Simulation summary

[r²SCAN] amorphous InGaZnO4 (cooled at 3 K/ps), O atom (bonded to 3 In; 2.83 Å from the defect) at interstitial H (charge +1; as a hydroxyl; nearest metals Ga at 2.5 Å, In at 2.7 Å, Ga at 2.9 Å, In at 3.1 Å and Zn at 3.1 Å) (remark: such values missed their lab check; a learned potential made the glass): ¹⁷O NMR quadrupolar coupling parameter C_Q = 4.62 MHz, η (EFG) = 0.58
[r²SCAN] amorphous oxide with a metal composition of In:Ga:Zn = 3:2:1, O atom (bonded to 2 In and 1 Ga; to 3 In and 1 Ga without the defect; 2.12 Å from the defect) at an O vacancy (charge +2; the missing O was bonded to 2 In, 1 Ga and 1 Zn; nearest metals In at 2.4 Å, In at 2.5 Å, Ga at 2.6 Å, Zn at 2.9 Å and Zn at 3.0 Å) (remark: such values missed their lab check; a learned potential made the glass): ¹⁷O NMR quadrupolar coupling parameter C_Q = 5.61 MHz, η (EFG) = 0.33
[HSE06 on r2SCAN geometries] amorphous In-Ga-O with In:Ga = 1:5, O atom (bonded to 2 In and 2 Ga; 3.27 Å from the defect) at an O vacancy holding one H (charge -1; as H on metal; the missing O was bonded to 3 Ga; nearest metals Ga at 1.7 Å, Ga at 1.8 Å, Ga at 2.2 Å, In at 3.2 Å and Ga at 3.4 Å) (remark: such values missed their lab check; a learned potential made the glass; metals trap two of the electrons, and in HSE06 such forms are almost never as stable as charge +1): ¹⁷O NMR quadrupolar coupling parameter C_Q = 1.05 MHz
[r²SCAN] amorphous In-Zn-O with In:Zn = 5:1, O atom (bonded to 3 In at 2.13 to 2.15 Å), undefected host, quenched structure no. 7 (remark: such values missed their lab check; a learned potential made the glass; the sign means little, as η is near 1): ¹⁷O NMR quadrupolar coupling parameter C_Q = 2.64 MHz, η (EFG) = 0.97
[r²SCAN] amorphous In-Zn-O with In:Zn = 1:2, O atom (bonded to 1 In and 2 Zn; 3.94 Å from the defect) at an O vacancy (charge 0; the missing O was bonded to 2 In and 2 Zn; nearest metals Zn at 1.7 Å, In at 2.1 Å, In at 2.1 Å, Zn at 2.7 Å and Zn at 3.3 Å) (remark: such values missed their lab check; a learned potential made the glass; it may ionize in a larger cell): ¹⁷O NMR quadrupolar coupling parameter C_Q = 4.63 MHz, η (EFG) = 0.16
[r²SCAN] amorphous Ga-Zn-O with Ga:Zn = 1:1, O atom (bonded to 1 Ga and 3 Zn at 1.90 to 2.03 Å), undefected host, quenched structure no. 7 (remark: such values missed their lab check; a learned potential made the glass): ¹⁷O NMR quadrupolar coupling parameter C_Q = -2.60 MHz, η (EFG) = 0.79
[HSE06 on r2SCAN geometries] amorphous In-Ga oxide (In:Ga = 3:1), O atom (bonded to 3 In and 1 Ga at 1.84 to 2.52 Å), defect-free, quenched sample 5 (remark: such values missed their lab check; a learned potential made the glass; the sign means little, as η is near 1): ¹⁷O NMR quadrupolar coupling parameter C_Q = -3.59 MHz
[HSE06 on r2SCAN geometries] amorphous In-Ga-O with In:Ga = 2:1, O atom (bonded to 3 In and 1 Ga; 3.65 Å from the defect) at an O vacancy (charge +2; the missing O was bonded to 4 In; nearest metals In at 2.3 Å, In at 2.4 Å, In at 2.5 Å, In at 2.8 Å and In at 3.0 Å) (remark: such values missed their lab check; a learned potential made the glass): ¹⁷O NMR quadrupolar coupling parameter C_Q = -2.27 MHz
[HSE06 on r2SCAN geometries] amorphous In-Zn-O with In:Zn = 1:5, O atom (bonded to 4 Zn at 1.95 to 2.05 Å), undefected host, quenched structure no. 5 (remark: such values missed their lab check; a learned potential made the glass): ¹⁷O NMR quadrupolar coupling parameter C_Q = -2.06 MHz
[HSE06 on r2SCAN geometries] amorphous Ga-Zn-O with Ga:Zn = 1:5, O atom (bonded to 4 Zn; 2.59 Å from the defect) at an O vacancy (charge 0; the missing O was bonded to 4 Zn; nearest metals Zn at 1.3 Å, Zn at 1.7 Å, Zn at 1.8 Å, Zn at 2.9 Å and Zn at 3.5 Å) (remark: such values missed their lab check; a learned potential made the glass): ¹⁷O NMR quadrupolar coupling parameter C_Q = -1.96 MHz
[HSE06 on r2SCAN geometries] amorphous In-Zn oxide (In:Zn = 2:1), O atom (bonded to 2 In and 2 Zn at 1.97 to 2.23 Å), defect-free, quenched sample 5 (remark: such values missed their lab check; a learned potential made the glass): ¹⁷O NMR quadrupolar coupling parameter C_Q = -2.14 MHz
[LAK on r2SCAN geometries] amorphous In-Ga-O with In:Ga = 1:1, O atom (bonded to 3 In; to 3 In and 1 Ga without the defect; 3.65 Å from the defect) at an O vacancy holding one H (charge -1; as H on metal; the missing O was bonded to 3 In and 1 Ga; nearest metals Ga at 1.7 Å, In at 2.0 Å, In at 2.4 Å, In at 2.7 Å and In at 2.9 Å) (remark: such values missed their lab check; a learned potential made the glass; the structure isn't a minimum in HSE06; it may ionize in a larger cell; metals trap two of the electrons, and in HSE06 such forms are almost never as stable as charge +1): ¹⁷O NMR quadrupolar coupling parameter C_Q = 2.92 MHz
[HSE06 on r2SCAN geometries] amorphous oxide with a metal composition of In:Ga:Zn = 2:1:3, O atom (bonded to 2 In and 2 Zn; 3.12 Å from the defect) at an O vacancy (charge 0; the missing O was bonded to 3 In and 1 Zn; nearest metals In at 1.7 Å, Zn at 1.9 Å, In at 2.5 Å, In at 2.6 Å and In at 3.2 Å) (remark: such values missed their lab check; a learned potential made the glass; includes a lasting rearrangement of the glass): ¹⁷O NMR quadrupolar coupling parameter C_Q = 1.36 MHz
[HSE06 on r2SCAN geometries] amorphous In-Ga-Zn oxide (In:Ga:Zn = 2:3:1), O atom (bonded to 1 In and 2 Ga; 3.39 Å from the defect) at interstitial H (charge +1; as a hydroxyl; nearest metals Ga at 2.5 Å, Ga at 2.6 Å, Ga at 2.6 Å, Zn at 2.7 Å and In at 2.8 Å) (remark: such values missed their lab check; a learned potential made the glass): ¹⁷O NMR quadrupolar coupling parameter C_Q = 6.07 MHz
[r²SCAN] amorphous In-Ga-O with In:Ga = 1:2, O atom (bonded to 2 In and 1 Ga at 1.78 to 2.13 Å), undefected host, quenched structure no. 3 (remark: such values missed their lab check; a learned potential made the glass): ¹⁷O NMR quadrupolar coupling parameter C_Q = 6.37 MHz, η (EFG) = 0.23
[HSE06 on r2SCAN geometries] amorphous Ga-Zn oxide (Ga:Zn = 1:2), O atom (bonded to 2 Ga and 1 Zn at 1.85 to 1.95 Å), defect-free, quenched sample 7 (remark: such values missed their lab check; a learned potential made the glass): ¹⁷O NMR quadrupolar coupling parameter C_Q = 6.20 MHz